TaBr* → Ta* + Br* on Si-terminated TaSi$_{2}$(10$\bar{1}$2) with 3.9 Cl/nm² precoverage, surface cell area 1.53 nm² by harmonic transition-state theory on r2SCAN+rVV10//rev-vdW-DF2 (remark: the same calculation in rev-vdW-DF2 missed its lab check on clean surfaces' barriers; an adsorbed state may be short-lived; only an estimate, as no saddle converged) -> common logarithm of the rate constant of the back reaction in s⁻¹ per site, at 300 °C and unit coverages 6.5